Computed values

## AlNaSe2 (I4/mcm)
r2SCAN results
ρ: 3.73 g cm⁻³
energy above the lowest-energy combination of other phases: 24 meV per atom
atomisation energy per atom: 3.64 eV atom⁻¹

## LiCa5V3O9 (Cm)
HSE06 results
ρ: 3.95 g cm⁻³
energy above the lowest-energy combination of other phases: 66 meV per atom

## Os4Pr3Ge13 (Pm-3n)
r2SCAN results
ρ: 9.22 g cm⁻³
energy above the lowest-energy combination of other phases: 81 meV per atom
Fermi-level density of states: 0.43 per eV per atom

## Ba2SrO6 (I4/mmm)
r²SCAN+rVV10 results
ρ: 5.44 g cm⁻³
energy above the lowest-energy combination of other phases: 27 meV per atom
atomisation energy per atom: 4.75 eV atom⁻¹

## ZnS (Cmcm)
rev-vdW-DF2 results
ρ: 3.57 g cm⁻³
energy above the lowest-energy combination of other phases: 288 meV per atom
expt.: ZnS (phase not stated): density = 4.1 g/cm³

## Y3Si6N11 (P4bm)
r2SCAN results
ρ: 4.12 g cm⁻³
atomisation energy per atom: 6.19 eV atom⁻¹

## half-Heusler NiScSb
r2SCAN results
ρ: 6.67 g cm⁻³
energy above the lowest-energy combination of other phases: -239 meV per atom
atomisation energy per atom: 4.73 eV atom⁻¹

## Cu2CaO4 (I41/a)
r2SCAN results
ρ: 5.02 g cm⁻³
energy above the lowest-energy combination of other phases: -76 meV per atom
atomisation energy per atom: 4.54 eV atom⁻¹

## V12Ni8GeSi3 (R-3m)
r2SCAN results
ρ: 6.82 g cm⁻³
energy above the lowest-energy combination of other phases: 83 meV per atom
atomisation energy per atom: 4.95 eV atom⁻¹
Fermi-level density of states: 0.58 per eV per atom

## In4BaO7 (C2/c)
r2SCAN results
ρ: 5.21 g cm⁻³
energy above the lowest-energy combination of other phases: 166 meV per atom
atomisation energy per atom: 4.50 eV atom⁻¹

## GaFe2 (P-3m1)
r2SCAN results
ρ: 8.11 g cm⁻³
energy above the lowest-energy combination of other phases: 5 meV per atom
atomisation energy per atom: 4.17 eV atom⁻¹
Fermi-level density of states: 0.31 per eV per atom

## TlAu6Pd (I4/mmm)
r2SCAN results
ρ: 17.26 g cm⁻³
energy above the lowest-energy combination of other phases: 29 meV per atom
atomisation energy per atom: 3.37 eV atom⁻¹
Fermi-level density of states: 0.28 per eV per atom

## AuPdThSi2 (I-4m2)
r2SCAN results
ρ: 10.68 g cm⁻³
energy above the lowest-energy combination of other phases: -26 meV per atom
atomisation energy per atom: 5.36 eV atom⁻¹
Fermi-level density of states: 0.29 per eV per atom

## ThY6SrON7 (P4/mmm)
r²SCAN+rVV10 results
ρ: 6.59 g cm⁻³
energy above the lowest-energy combination of other phases: 44 meV per atom
atomisation energy per atom: 6.52 eV atom⁻¹
Fermi-level density of states: 0.12 per eV per atom

## Al2IrV3 (P6/mmm)
PBEsol results
ρ: 8.02 g cm⁻³
energy above the lowest-energy combination of other phases: 149 meV per atom
Fermi-level density of states: 0.77 per eV per atom

## AlGa2InO6 (Pna21)
r²SCAN+rVV10 results
ρ: 5.85 g cm⁻³
energy above the lowest-energy combination of other phases: 64 meV per atom
atomisation energy per atom: 5.29 eV atom⁻¹